Simulation summary

| compound | space group | case | method | remark | ionization potential [eV] |
|---|---|---|---|---|---|
| Cu2ZrF8 | I422 | (101) surface, 14.1 Å film | HSE06 hybrid DFT | - | 10.5 |
| GaAl₄N₂As₃ | R3m, no. 160 | (11-20) surface plane, film thickness 3.7 Å | HSE06 hybrid DFT | doubtful: the cells may differ in a second way, such as a distortion that only some of them made, so their differences needn't come from the stated change | 5.9 |